Calculated properties

Q: What does MACE-MPA-0 (machine-learned potential) give for SrRhO$_4$ [C2/c]?
A: The ΔE$_f$ is -1.45 eV/atom.

Q: What does SevenNet-l3i5 (machine-learned potential) give for Ni$_3$Pd$_5$Se$_8$ [C2/m]?
A: The ΔE$_f$ is -0.24 eV/atom.

Q: What does PBEsol give for ScRuIn [P-62m]?
A: The ΔE$_f$ is -0.34 eV/atom.

Q: What does PBEsol give for strontium peroxide [Cmcm]?
A: The ΔE$_f$ is -1.95 eV/atom.
Experimentally, SrO2 (I4/mmm) has a formation enthalpy of -2.216 eV/atom (298 K).

Task: estimate the PBEsol result for Cs$_2$K$_2$CdP$_2$ [R-3m].
Answer: ΔE$_f$ -0.33 eV/atom

Task: estimate the HSE06 result for YPt$_2$Cu [I4/mmm] (remark: doubtful: it includes the strain energy of another functional's geometry).
Answer: ΔE$_f$ -0.91 eV/atom

Task: estimate the r²SCAN+D3(BJ) result for Y2PtGa2 [C2/m].
Answer: ΔE$_f$ -1.03 eV/atom

Q: What does r²SCAN+D3(BJ)-ATM give for Sr$_2$YCu$_3$O$_6$ [P4/mmm] (remark: doubtful: it includes the strain energy of another functional's geometry)?
A: The ΔE$_f$ is -2.15 eV/atom.

Q: What does r²SCAN+D3(BJ) give for Hf$_3$TiBi$_4$ [Pmmn]?
A: The ΔE$_f$ is -0.23 eV/atom.

Q: What does BEEF-vdW give for Ti$_5$AlSb$_2$ [I4/mcm] (remark: doubtful: it includes the strain energy of another functional's geometry)?
A: The ΔE$_f$ is -0.48 eV/atom.

Q: What does r2SCAN give for Cu2HgSiS3Se [Cm]?
A: The ΔE$_f$ is -0.47 eV/atom.

Q: What does HSE06 give for Ti$_3$Nb$_2$Ru$_5$ [P4/mmm] (remark: doubtful: it includes the strain energy of another functional's geometry)?
A: The ΔE$_f$ is -0.75 eV/atom.